Within HSE06, TiNa<sub>2</sub>TeO<sub>6</sub> (R3) is found to have a calculated least direct gap of 4.58 eV, a density of 4.24 g/cm³ and an energy above competing phases of -35 meV/atom.
MgHgTe2 (P-4m2) was studied in HSE06, where its calculated least direct gap equals 1.36 eV, its density equals 5.77 g/cm³ and its energy above competing phases equals 11 meV/atom.